Calculated properties

compound  symmetry  theory  remark  result
trigonal Pb<sub>3</sub>P<sub>2</sub>As<sub>4</sub>Cl<sub>4</sub>  P3m1  rev-vdW-DF2  -  cell length a 6.407 Å; lattice parameter c 9.771 Å; D<sub>calc</sub> 5.379 g/cm3; average nearest-neighbor distance 2.408 Å
bcc copper  -  DFT (PBE)  doubtful: it includes the strain energy of another functional's geometry  energy relative to fcc 40.91 meV per atom